KNa2P, (110)-oriented slab, ≈8-Å-thick layer, indices in the ordered crystal's lattice basis / PBEsol+D3(BJ) / valence band maximum below the vacuum level: 3.1 eV
ZnPo (zinc polonide) in #216, neutral zinc vacancy, 32 atoms/cell / r²SCAN / calculated maximum bandgap in the neighbourhood of the Fermi energy: 0.418 eV / calculated energy gap between occupied and unoccupied states: 0.000 eV